[r2SCAN with spin–orbit coupling] C14H16N14Zn [C2/m], mobile electrons: highest power factor over relaxation time (300 K) = 5.5 ×10¹⁰ W/(m K² s), highest power factor over relaxation time (600 K) = 9.2 ×10¹⁰ W/(m K² s), highest power factor over relaxation time (900 K) = 10 ×10¹⁰ W/(m K² s)
[r2SCAN with spin–orbit coupling] NbSrO2N [Ima2], mobile electrons: Seebeck coefficient at 300 K (doping 1e+18 per cm³) = -430 μV/K, Seebeck coefficient at 300 K (doping 1e+19 per cm³) = -238 μV/K, Seebeck coefficient at 300 K (doping 1e+20 per cm³) = -88 μV/K, Seebeck coefficient at 300 K (doping 1e+21 per cm³) = -54 μV/K
[HSE06 hybrid DFT] PtNiCaO4 [Imma]: electronic permittivity = 4.44, refractive index = 2.11, birefringence = 0.349, reflectance below the gap = 0.127, electronic polarisability = 11.1 Å³ per formula unit
[r2SCAN meta-GGA] Al2SrSb2O7 [R32] (remark: signs depend on the cell's orientation): electrons' part of the Pockels coefficient (r11) = 0.84 pm/V, electrons' part of the Pockels coefficient (r41) = 0.00 pm/V
[r2SCAN meta-GGA] SnPt2Tm [P6_3/mmc]: electron phonon coupling lambda = 0.32, three lowest branches share of lambda = 16 %, superconducting temperature without 4f moments = 0.00 K, superconducting temperature anisotropic without 4f moments = 0.00 K, Sommerfeld coefficient with phonon enhancement = 5.1 mJ/(K² mol of formula units), states of both spins at Fermi level = 0.41 per eV per atom
[r2SCAN+rVV10] InSr2SbS5 [Cmc2_1] (remark: has imaginary modes; without LO-TO splitting): top optical phonon = 360 cm⁻¹
[r2SCAN meta-GGA] Cr2CoAg2S6 [C2/m] (remark: without LO-TO splitting): top optical phonon = 401 cm⁻¹
[r2SCAN and r2SCAN+rVV10] C2H2O4Pb [P2_12_12_1]: highest polar longitudinal frequency = 3033 cm-1